Computed values

compound & symmetry & method & remark & magnetic moment per atom [μ_B/atom] \\
\hline
CoMnTe$_{2}$O$_{6}$ & Pmc2$_{1}$, orthorhombic & r2SCAN+U & - & 0.30 \\
Hf$_{2}$PuO$_{6}$ & P2$_{1}$/c, monoclinic & r²SCAN & the magnetic order is undecided & 0.44 \\
VCrO$_{4}$ & Cc, monoclinic & r2SCAN+rVV10 & - & 0.50 \\
Ga$_{2}$SeS & R3m, rhombohedral & GGA-PBE & - & 0.00 \\
Na$_{2}$GeN$_{2}$ & Ibam, orthorhombic & HSEsol & - & 0.00 \\
Si2O3(CO3) & C2 & r2SCAN0 & - & 0.00 \\
TaAg$_{3}$S$_{4}$ & P$\bar{4}$3m, cubic & r²SCAN & - & 0.00 \\
Na2H2S3O10F2 & P1 & r2SCAN+rVV10 & - & 0.00 \\
Ra2TiReO6 & P4mm, tetragonal & r2SCAN+U & - & 0.00 \\
LaPbCsF$_{6}$ & P3, trigonal & r2SCAN+rVV10 & - & 0.00 \\
CoFe$_{3}$As$_{2}$ & P4mm, tetragonal & r²SCAN & - & 0.00 \\
IrRhO$_{4}$ & I4$_{1}$md, tetragonal & r²SCAN & the magnetic order is undecided & 0.05 \\
WNb$_{2}$B$_{2}$ & Cmmm, orthorhombic & r²SCAN & - & 0.00 \\
RuCuF$_{8}$ & P$\bar{1}$, triclinic & r²SCAN & - & 0.00 \\
MgBaSiS$_{4}$ & I222, orthorhombic & r2SCAN+rVV10 & - & 0.00 \\
In$_{2}$ZnTe$_{4}$ & I$\bar{4}$, tetragonal & HSE & - & 0.00 \\
Ca$_{3}$Ba$_{3}$P$_{2}$S$_{4}$ & P$\bar{6}$2m, hexagonal & HSEsol & - & 0.00 \\
wurtzite AlP & P63mc & r²SCAN & - & 0.00 \\
Tc$_{2}$Np & R$\bar{3}$m, rhombohedral & r²SCAN & - & 0.95 \\
CsBrCl & I4/mmm, tetragonal & r2SCAN+rVV10 & - & 0.00 \\
Ga$_{2}$Lu$_{3}$B$_{3}$O$_{12}$ & Ia$\bar{3}$d, cubic & PBE0 & - & 0.00 \\
CeAsS & P4/nmm & GGA-PBEsol & the magnetic order is undecided & 0.00 \\
VNa$_{2}$S$_{2}$F & P$\bar{3}$m1, trigonal & r²SCAN & - & 0.00 \\
KCaCo4As4 & P4/mmm & r²SCAN & - & 0.00 \\
Co$_{2}$K$_{5}$S$_{6}$ & C2/m, monoclinic & GGA-PBE & - & 0.00 \\
Ru$_{4}$CeSb$_{12}$ & Im$\bar{3}$, cubic & r²SCAN & - & 0.00 \\
hcp Tc & - & r²SCAN & - & 0.00 \\
LaSbTe & Pnma & r²SCAN & - & 0.00 \\
Cr$_{3}$LiO$_{8}$ & Pnnm, orthorhombic & r2SCAN+U & - & 0.00 \\
TiCaO$_{3}$ & P4/mbm, tetragonal & HSE & - & 0.00 \\
CoWOF6 & Cm & GGA-PBE & - & 0.00 \\
WO$_{3}$ & P4mm, tetragonal & r2SCAN+rVV10 & - & 0.00 \\